{"formula": "Th₂Au", "sg": "I4/mcm", "xc": "anisotropic Eliashberg theory in PBEsol", "Tc (aniso. Eliashberg) [K]": 3.4, "lab value": "superconducting temperature = 3.08 K"}
{"formula": "Hf₂Ta₃Re", "sg": "R3̄m", "xc": "anisotropic Eliashberg theory in PBEsol", "Tc (aniso. Eliashberg) [K]": 1.8}
{"formula": "TiNb₂", "sg": "P3̄m1", "xc": "anisotropic Eliashberg theory in PBEsol", "Tc (aniso. Eliashberg) [K]": 14.8, "lab value": "TiNb2 (Im-3m): superconducting temperature = 9.3 K"}
{"formula": "SrRhH₃", "sg": "Pm3̄m", "xc": "anisotropic Eliashberg theory in PBEsol", "Tc (aniso. Eliashberg) [K]": 0.0}
{"formula": "ThRuBi", "sg": "F4̄3m", "xc": "anisotropic Eliashberg theory in PBEsol", "Tc (aniso. Eliashberg) [K]": 15.2}
{"formula": "Sn₂AsI₂", "sg": "P3̄m1", "xc": "anisotropic Eliashberg theory in PBEsol", "Tc (aniso. Eliashberg) [K]": 3.6}
{"formula": "SrAg₂Tl", "sg": "Pmma", "xc": "anisotropic Eliashberg theory in PBEsol", "Tc (aniso. Eliashberg) [K]": 0.0}
{"formula": "TiMo2", "sg": "I4/mmm", "xc": "anisotropic Eliashberg theory in PBEsol", "Tc (aniso. Eliashberg) [K]": 0.0}
{"formula": "ZrNb₃", "sg": "P4/nmm", "xc": "anisotropic Eliashberg theory in PBEsol", "Tc (aniso. Eliashberg) [K]": 18.1, "lab value": "Nb0.75Zr0.25 (alloy, Im-3m): superconducting temperature = 10.6 K (arc-melted, annealed)"}
{"formula": "Ca2Pd2Cd", "sg": "Immm", "xc": "anisotropic Eliashberg theory in PBEsol", "Tc (aniso. Eliashberg) [K]": 0.0}
{"formula": "ZrTcGa", "sg": "Imma", "xc": "anisotropic Eliashberg theory in PBEsol", "Tc (aniso. Eliashberg) [K]": 1.0}
{"formula": "B2 LuAu", "sg": "Pm3̄m", "xc": "anisotropic Eliashberg theory in PBEsol", "Tc (aniso. Eliashberg) [K]": 0.4, "lab value": "superconducting temperature = 0.37 K (CsCl type)"}